First-principles data

Crystal & Symmetry & System & Method & Calculated widest gap near the Fermi level [eV] & Calculated gap between filled and empty levels [eV] \\
\hline
monoclinic W$_{2}$Mo$_{2}$Te$_{5}$SSe$_{2}$ & Cm, No. 8 & point defect F$_{i}^{0}$, 24-atom supercell & r²SCAN+rVV10 & 0.718 & 0.000 \\